Simulation summary

Formula & Space group & Theory & Remark & Enthalpy of mixing ΔH_mix from the I4̄m2 end members AgGa₂AsSe₂ and AgGa₂AsS₂ [meV/atom] \\
\hline
Ag₂Ga₄As₂Se₃S & C2 & HSE06 & doubtful: it includes the strain energy of another functional's geometry & 0.059 \\